Calculated properties

compound; system; theory; remark; net areal density of Ir atoms added per cycle at 100 °C [atoms/nm²]
thermal ALD cycle IrH(CO)4 / purge / HCOOH / purge for Ir on Ir(111); doses: 10 Pa for 2 s then 100 Pa for 10 s, with 5 s purges; a mean-field microkinetic model on rev-vdW-DF2 (worse than guessing on published processes); "this model missed its lab check; the model has no sink for the precursor's carbon, so any that stays limits growth; unlimited, CVD-like growth from an endless supply of gas"; 4.5